First-principles data

ordered BeTe0.75Se0.25 (P-4m2), Sb atom occupying a Te lattice site (Sb_Te) / the study of a defect (r2SCAN, against HSE06's band edges) / defect formation energy for a midgap Fermi level, minimized over the allowed atomic chemical potentials 0.58 eV
fergusonite LuNbO4, interstitial F atom (F_i) / the study of a defect (r2SCAN, against HSE06's band edges) / defect formation energy for a midgap Fermi level, minimized over the allowed atomic chemical potentials 1.85 eV / interstitial incorporation energy of fluorine from its elemental phase, with the Fermi level at the centre of the band gap -1.08 eV
wurtzite InAs (P63mc), interstitial Ni / the study of a defect (r2SCAN+rVV10, against HSE06's band edges) / defect formation energy for a midgap Fermi level, minimized over the allowed atomic chemical potentials 1.52 eV / interstitial E_f at E_F = E_g/2 (elemental chemical potential) 1.30 eV
BaSr3Ti4O12 (I4mm), interstitial H / the study of a defect (r2SCAN, against HSE06's band edges) / defect formation energy for a midgap Fermi level, minimized over the allowed atomic chemical potentials 0.44 eV
pyrochlore O7Sc2Si2 (Fd-3m), vanadium atom occupying a Si lattice site / the study of a defect (r2SCAN, against HSE06's band edges) / defect formation energy for a midgap Fermi level, minimized over the allowed atomic chemical potentials 0.65 eV
Ruddlesden-Popper Ba2ZrO4 (I4/mmm), interstitial Li / the study of a defect (r2SCAN, against HSE06's band edges) / defect formation energy for a midgap Fermi level, minimized over the allowed atomic chemical potentials -0.15 eV / interstitial E_f at E_F = E_g/2 (elemental chemical potential) -0.30 eV
α-BeO, interstitial Si atom (Si_i) / the study of a defect (r2SCAN, against HSE06's band edges) / defect formation energy for a midgap Fermi level, minimized over the allowed atomic chemical potentials 11.86 eV / interstitial E_f at E_F = E_g/2 (elemental chemical potential) 11.86 eV
CaO5Ti2 (Pmmn), Na atom occupying a Ca lattice site (Na_Ca) / the study of a defect (r2SCAN, against HSE06's band edges, with one trapped carrier's self-interaction removed) / defect formation energy for a midgap Fermi level, minimized over the allowed atomic chemical potentials 0.77 eV / ΔH_f of the defect at E_F = E_VBM + E_g/2 on its energetically preferred site, in its most favorable growth limit 0.77 eV
Ba3O9Sc4 (R-3m), interstitial Se atom (Se_i) / the study of a defect (r2SCAN, against HSE06's band edges) / defect formation energy for a midgap Fermi level, minimized over the allowed atomic chemical potentials 4.97 eV
orthorhombic GeS (Pnma), N atom occupying a S lattice site (N_S) / the study of a defect (r2SCAN+rVV10, against HSE06's band edges) / defect formation energy for a midgap Fermi level, minimized over the allowed atomic chemical potentials 1.75 eV
AgCu3In4Te8 (P1), interstitial Zn atom (Zn_i) / the study of a defect (r2SCAN+rVV10, against HSE06's band edges) / defect formation energy for a midgap Fermi level, minimized over the allowed atomic chemical potentials 2.21 eV / interstitial E_f at E_F = E_g/2 (elemental chemical potential) 1.51 eV
ordered Sc0.125Ga0.875N (Cm), interstitial Li atom (Li_i) / the study of a defect (r2SCAN, against HSE06's band edges) / defect formation energy for a midgap Fermi level, minimized over the allowed atomic chemical potentials 0.20 eV / interstitial E_f at E_F = E_g/2 (elemental chemical potential) -0.34 eV
monoclinic O2Zr, Cr atom occupying a Zr lattice site (Cr_Zr) / the study of a defect (r2SCAN, against HSE06's band edges) / defect formation energy for a midgap Fermi level, minimized over the allowed atomic chemical potentials 0.82 eV
MgHgZn2S4 (I-42m), interstitial P / the study of a defect (r2SCAN, against HSE06's band edges) / defect formation energy for a midgap Fermi level, minimized over the allowed atomic chemical potentials 2.76 eV / interstitial E_f at E_F = E_g/2 (elemental chemical potential) 2.55 eV
YAl3N4 (Cm), Mn on Al's site / the study of a defect (r2SCAN, against HSE06's band edges) / defect formation energy for a midgap Fermi level, minimized over the allowed atomic chemical potentials 0.43 eV
Cu2SiTe3 (Cc), interstitial Mg / the study of a defect (r2SCAN+rVV10, against HSE06's band edges) / defect formation energy for a midgap Fermi level, minimized over the allowed atomic chemical potentials 2.44 eV / interstitial E_f at E_F = E_g/2 (elemental chemical potential) 0.53 eV